compound  space group  theory  remark  heat of formation [eV per atom]
magnesium tin oxide (MgSnO2)  P4mm  r²SCAN  doubtful: it includes the strain energy of another functional's geometry  -1.89
molybdenum arsenide (MoAs)  I41md  LAK  doubtful: it includes the strain energy of another functional's geometry  -0.14